Calculated properties

crystal  space group  system  functional  remark  result
AlNiP  F4̄3m, #216  -  r2SCAN-L  -  calculated band gap 0.00 eV
CuInSb  Fmmm  -  MACE-MPA-0 (machine-learned potential)  -  formation energy 0.09 eV per atom
PbSnFe₂  Imm2, #44  -  DFT-r2SCAN  -  volume 19.5 Å³ per atom
Al5PSb4  I-4  on the lattice of Ga5PSb4  SCAN  -  calculated smallest direct gap 1.772 eV
SnAuCd  F4̄3m, #216  -  SevenNet-0 (machine-learned potential)  without LO-TO splitting  highest zone-center phonon 92 cm⁻¹
CaBaSe₂  P4/mmm, #123  -  DFT-r2SCAN  -  shear modulus (Hill average) 26.93 GPa; Young's modulus (Hill average) 67.02 GPa; highest zone-centre vibration of the computed cell 165.1 cm⁻¹; energy of mixing from BaSe and CaSe in the Fm-3m structure 111.6 meV/atom; Poisson's ratio (Hill average) 0.244; longitudinal speed of sound in a polycrystal 4.282 km/s
Sn₂AlCuO₆  R3, #146  -  MACE-MPA-0 (machine-learned potential)  -  shear modulus (Hill average) 64.77 GPa; Young's modulus (Hill average) 171.9 GPa; elastic constant C11 294.9 GPa; elastic constant C12 151.8 GPa; elastic constant C13 99.08 GPa; elastic constant C33 228.6 GPa
Al₄PAs₃  Amm2, #38  -  PET-OMAD-S (machine-learned potential)  without LO-TO splitting  highest zone-center phonon 395 cm⁻¹
Y₂O₂ClBr  P4mm, #99  -  DFT-PBEsol  -  hole mass (harmonic mean over directions) 0.907 m_e; shear modulus (Hill average) 25.44 GPa; Young's modulus (Hill average) 61.73 GPa; elastic constant C11 160.0 GPa; elastic constant C12 42.87 GPa
MgZnTe2  Pmc21  -1.2% biaxial strain in the (100) plane  vdW-DF-C09  -  energy relative to the unstrained cell 1.906 meV/atom; mean in-plane stress, positive in tension -0.792 GPa
RbNa₂PS₄  I4̄2m, #121  -  DFT (LDA)  -  volume 24.0 Å³ per atom
Cu₂RhW  P4/mmm, #123  -  DFT-PBEsol  -  elastic constant C13 214.0 GPa; elastic constant C33 235.2 GPa; elastic constant C44 103.4 GPa; Drude plasma energy (mean over directions) 5.093 eV; Drude plasma energy (in the basal plane) 5.633 eV; Drude plasma energy (along c) 3.788 eV
CrMo₂W  P4/mmm, #123  -  PET-OMAD-S (machine-learned potential)  -  elastic constant C44 77.57 GPa; Poisson's ratio (Hill average) 0.340; longitudinal speed of sound in a polycrystal 5.664 km/s; transverse speed of sound in a polycrystal 2.788 km/s; elastic Debye temperature 382.5 K
SrAg₄As₂  R3̄m, #166  -  AM05  -  density of states within about 0.2 eV of the Fermi level 0.122 states/eV per atom
SrPt2GaAl  I-4m2  -  DFT-r2SCAN  -  density of states within about 0.2 eV of the Fermi level 0.438 states/eV per atom; Drude plasma energy (mean over directions) 5.882 eV; Drude plasma energy (in the basal plane) 6.516 eV; Drude plasma energy (along c) 4.344 eV; resistivity times mean free path, ρλ (mean over directions) 11.37 10⁻¹⁶ Ω m²; resistivity times mean free path, ρλ (in the basal plane) 9.100 10⁻¹⁶ Ω m²
NbHfCa₂N₄  P2/m, #10  -  DFT-PBEsol  -  lowest optical phonon at the zone centre (negative if imaginary) 128.0 cm⁻¹